| crystal | symmetry | system | theory | remark | activation energy for dissociative chemisorption of CO(g) (ML potential energies and geometries) [eV] |
|---|---|---|---|---|---|
| ruthenium gallium germanide Ru3GaGe2 | No. 65 | (131) face | PET-MAD, on structures that it relaxed and DFT didn't | on (131), C next to Ru, O to Ge and Ru | 1.30 |